DFT results

gaseous HfF3(NMe2)⁺, doublet, cation of: (dimethylamido)trifluorohafnium; ωB97X-D3(BJ) (remark: a structure keeps a stray imaginary mode); Hf–F distance (center to ligand): 1.878 Å; distance between Hf and N: 2.209 Å; smallest ∠(F–Hf–F): 114 degrees; largest F–Hf–F bond angle: 115 degrees; F-Hf-N bond angle (min.): 103 degrees; largest F–Hf–N bond angle: 104 degrees
gaseous HfF; PBE0-D3(BJ) (remark: spin-orbit coupling is treated only roughly); Hf-F bond length (central atom to ligand): 1.850 Å; partial charge on the central Hf from IAO population analysis: 0.44 e; atoms-in-molecules (AIM) charge of the central Hf atom: 0.72 e